{"formula": "AuBO2", "sg": "R32, rhombohedral", "xc": "DFT (PBE)", "calculated direct band gap [eV]": 3.10}
{"formula": "KCr3O8", "sg": "C2/m", "xc": "r2SCAN+rVV10", "density [g/cc]": 3.14, "formation energy with respect to competing phases [meV per atom]": -16, "cohesive energy per atom [eV atom⁻¹]": 5.00}
{"formula": "CrNiP", "sg": "P-62m, hexagonal", "xc": "r2SCAN meta-GGA", "ΔEf [eV atom⁻¹]": -0.59}
{"formula": "Mg3VO4", "sg": "P4/mmm", "xc": "r2SCAN meta-GGA", "atomic volume [Å³ per atom]": 9.5}